Computed values

LaCo2Pt2Si in Cmmm, No. 65 was studied in GGA-PBEsol, where its D(E) averaged from about 0.4 eV below to about 0.4 eV above EF equals 0.955 states/eV per atom, its DOS spin polarization near EF equals -45.58 %, its maximum spin magnetic moment on a single atom equals 0.871 Bohr magnetons and its energy relative to the composition-weighted average of LaPt4Si and LaCo4Si in their Cmmm forms equals -86.40 meV/atom.
Within N12, TiMo6 in Fmmm, No. 69 is found to have a D(E) averaged from about 0.2 eV below to about 0.2 eV above EF of 0.740 states/eV per atom.
Ga incorporated on the Si sublattice (Ga_{Si}) in NbCoSi in P4/nmm, No. 129 (1 in 8) was studied in r²SCAN, where its D(E) averaged from about 0.4 eV below to about 0.4 eV above EF equals 0.441 states/eV per atom.
A neutral Si vacancy (V_{Si}) (4-fold site) in La2Ni4GaSi3 in P-4m2, No. 115 (30-atom cell, from the pure elements) was studied in GGA-PBEsol, where its formation energy equals 2.9 eV.
GdFe2B2(100) in I4/mmm, No. 139 (7.2 Å film) was studied in HISS, where its net magnetization equals 2.2 μ_B/atom.
Within r2SCAN-L, a (001) film of LaPdGe2 (about 9 Å thick) is found to have a D(E) averaged from about 0.2 eV below to about 0.2 eV above EF of 0.476 states/eV per atom.
In incorporated on the Si sublattice (In_{Si}) (site 1 of 6) in SnSi6C4Ge3 in P1, No. 1 (1 in 18) was studied in HSE, where its D(E) averaged from about 0.4 eV below to about 0.4 eV above EF equals 0.080 states/eV per atom.
A freestanding sheet of MoSSe in Pmma, No. 51 (1 layer) was studied in HSE06+D3, where its ionization energy equals 6.0 eV.